Simulation summary

Formula  Symmetry  Case  Theory  Surface formation energy [J m-2]
SrNb<sub>2</sub>O<sub>4</sub>  Pbcm, orthorhombic  (0 1 0)-oriented surface  r²SCAN+rVV10  1.33
Ba<sub>2</sub>BiNbO<sub>6</sub>  R-3, rhombohedral  (10-14)-oriented surface  DFT (r2SCAN)  0.64
AgZnInTe<sub>3</sub>  C222<sub>1</sub>, orthorhombic  (1 0 0)-oriented surface  DFT (r2SCAN)  0.33
Ti<sub>4</sub>NbSiSb<sub>2</sub>  I4/mcm, tetragonal  (1 1 0)-oriented surface  DFT (r2SCAN)  1.54
ThMoSn<sub>2</sub>  Pnma, orthorhombic  (1 0 1)-oriented surface  r²SCAN+rVV10  0.98
spinel MnV<sub>2</sub>O<sub>4</sub>  -  (3 1 1)-oriented surface  DFT (r2SCAN)  1.44
Ba2ThO4  Pbam  (110) surface  DFT (r2SCAN)  0.73
CsCl-type ScPd  -  (1 1 0)-oriented surface  DFT (PBEsol)  1.33
Zr<sub>2</sub>NiGe  P2<sub>1</sub>/m, monoclinic  (1 0 0)-oriented surface, no spin  DFT (r2SCAN)  1.49
Pt7Sn  Fm-3m  (110) surface  DFT (r2SCAN)  1.72
Zr2ZnN  P63/mmc  (10-11) surface  DFT (r2SCAN)  1.53
MnCu4In  P63mc  (11-23) surface  DFT (r2SCAN)  1.57
orpiment (As2S3)  P21/c  (010) surface  r²SCAN+D4  0.15
ThMoSi<sub>2</sub>  Pnma, orthorhombic  (1 1 2)-oriented surface  r²SCAN+rVV10  1.84
ZnGaAsS  Pmn2<sub>1</sub>, orthorhombic  (1 0 0)-oriented surface  DFT (r2SCAN)  0.62
La<sub>2</sub>AlSb<sub>4</sub>  P-4m2, tetragonal  (1 1 0)-oriented surface  r²SCAN+rVV10  0.79